Computed values

Within DFT (r2SCAN), a neutral La vacancy (14-fold site) in La3Pt2Cu2Ge4 (Immm) (33-atom cell) is found to have a mean outward relaxation of the nearest neighbours around the defect of -0.012 Å and a maximum host-atom displacement of 0.081 Å.
H substituting for O (1-fold site) in α-V2O5 (Pmmn) (10% H) was studied in DFT-PBEsol, where its total spin magnetic moment of the cell equals 0.992 μ_B and its maximum spin magnetic moment on a single atom equals 0.420 μ_B.
Within DFT (r2SCAN), lithium hexafluorotitanate (P-31m) is found to have a lattice parameter along the a axis of 4.856 Å and a length of lattice vector c of 4.429 Å. In the lab, it shows a = 4.88, c = 4.55 Å (Li2ZrF6 type, high-pressure phase).
A Mn_{Cu} center in stannite Cu2HgSnTe4 (1/8 substitution) was studied in DFT (r2SCAN) (remark: doubtful: the moment doesn't fit the electron count, so bands are partly filled on this k-mesh), where its total spin magnetic moment of the cell equals 4.903 μ_B and its maximum spin magnetic moment on a single atom equals 4.317 μ_B.
Within hybrid DFT (HSE06), the Pt2PdSi4 (10-11) surface (R-3m) (9.9 Å thin film) (remark: doubtful: it includes the strain energy of another functional's geometry) is found to have a specific surface energy of 1.1 J/m^2.
A Pd_{Ni} center in SrNi2Zn3 (P6/mmm) (1/12 substitution) was studied in hybrid DFT (HSE06), where its N(E) within ~0.4 eV of EF equals 0.388 states/eV per atom.
A Bi_{Ge} center (4-fold site) in Sr2MgRh4Ge3 (C222) (1/9 substitution) was studied in DFT-PBEsol, where its energy of substitution equals 0.6 eV.
A neutral Si_{i} center in Si6C (R3m) (Si-rich limit, 42-atom supercell) was studied in DFT (r2SCAN), where its E_form equals 0.6 eV.
Within PET-MAD-S 1.6 (machine-learned potential), the (100) surface of Tl5BiTe4 (C2/m) (9.6 Å film) is found to have a specific surface energy of 0.1 J/m^2.
Within evGW0@r²SCAN, cesium tetrachloropalladate(II) (P4/mmm) is found to have a calculated widest gap in the density of states around EF of 5.175 eV and a calculated gap between the highest occupied and lowest unoccupied levels of 5.175 eV.
Ti substituting for Cu in stannite Cu2CdSiTe4 (I-42m) (1 in 8) was studied in DFT (r2SCAN), where its lattice parameter along the a axis equals 6.203 Å, its length of lattice vector c equals 11.94 Å, its average distance from the dopant site to its 4 nearest neighbors equals 2.745 Å and its lattice volume change on a per-atom basis equals 2.524 %.
K2PbW2O8 (R-3m) was studied in vdW-DF (remark: doubtful: it includes the strain energy of another functional's geometry), where its ΔHf equals -2.4 eV atom⁻¹.
A neutral Va_{In} center (next to 3 As and 3 Sb) in In5As2Sb3 (C2/m) (30-site supercell) was studied in DFT (r2SCAN), where its mean outward relaxation of the nearest neighbours around the defect equals -0.548 Å and its maximum host-atom displacement equals 3.031 Å.
the LaAuSn (11-20) surface (P63mc) (4.8 Å thin film) was studied in DFT (r2SCAN), where its electron affinity χ equals 3.5 eV.
O substituting for F in CsScHgF6 (P312) (5.56% O) was studied in DFT (r2SCAN), where its total spin magnetic moment of the cell equals 1 μ_B and its maximum spin magnetic moment on a single atom equals 0.874 μ_B.
A sheet of arsenic triselenide (P-3m1) (2-layer) was studied in r²SCAN+D3(BJ), where its valence band maximum below the vacuum level equals 5.4 eV.
BaPdIn (P-62m) was studied in DFT-PBEsol, where its ΔHf equals -0.6 eV atom⁻¹.
The (10-11) surface of Ti7Cr6 (R-3m) (12.3 Å film) was studied in hybrid DFT (HSE06), where its WF equals 3.7 eV.
Within DFT-PBEsol, NbMoPt4 (Pmmm) is found to have a ΔHf of -0.6 eV atom⁻¹.
NaLi2CrO4 (I-42m) was studied in hybrid DFT (HSE06) (remark: doubtful), where its calculated widest gap in the density of states around EF equals 2.236 eV.
Within GAM, the AgZn4 (101) surface (I4/mmm) (8.2 Å thin film) is found to have a calculated electronic band gap of 0.0 eV.
Within DFT (r2SCAN), Hf4RhPd3 (Pm) is found to have a lattice parameter along the a axis of 5.407 Å, a b of 4.400 Å and a length of lattice vector c of 6.147 Å.
Within DFT (r2SCAN), the Ti3Ni3GeSi2 (10-10) surface (P-62m) (5.3 Å thin film) is found to have a N(E) within ~0.2 eV of EF of 1.029 states/eV per atom.
A neutral Va_{Zn} center in SrIrZnO5 (C2/c) (32-atom host supercell, chemical potentials taken from the elemental phases) was studied in DFT (r2SCAN), where its E_form equals 4.3 eV.
Pd10ZnAg (C2/m) was studied in DFT (r2SCAN), where its N(E) within ~0.4 eV of EF equals 1.215 states/eV per atom, its shear modulus (VRH average) equals 44.53 GPa, its Hill-averaged Young's modulus equals 123.0 GPa, its ΔE_mix vs. C2/m Pd5Zn and C2/m Pd5Ag equals -3.312 meV per atom, its isotropic Poisson ratio (VRH) equals 0.381 and its polycrystalline longitudinal elastic wave velocity vl equals 4.497 km s⁻¹.
Within HSEsol, the (0001) surface of U2N3 (P-3m1) (11.3 Å film) (remark: doubtful: this k-mesh is coarse for a metal) is found to have a WF of 3.8 eV.
Within HSE12s, a neutral Pd_{i} center in Pd2Te3 (R-3m) (35-site supercell) is found to have a N(E) within ~0.4 eV of EF of 0.454 states/eV per atom.
Within HSE06+D3(BJ), a Bi_{Ta} center in 2H-tantalum disulfide (x_Bi = 5.56%) (remark: doubtful: the cells may differ in a second way, such as a distortion that only some of them made, so their differences needn't come from the stated change) is found to have a N(E) within ~0.4 eV of EF of 0.345 states/eV per atom.
Within DFT-PBEsol, the SrAu2ZnSn (100) surface (I-4m2) (11.0 Å thin film) is found to have a N(E) within ~0.2 eV of EF of 0.453 states/eV per atom.
A sheet of CuC4N2H4Cl2 (C2/m) (2 layers) was studied in r²SCAN+D3(BJ), where its electron affinity χ equals 4.7 eV.
Al3InGa6P10 (P1) was studied in DFT (r2SCAN), where its ΔHf equals -0.6 eV atom⁻¹.
Within DFT (r2SCAN), the layered hexagonal MgMoN2 (11-20) surface (7.2 Å thin film) is found to have a valence band maximum below the vacuum level of 3.7 eV.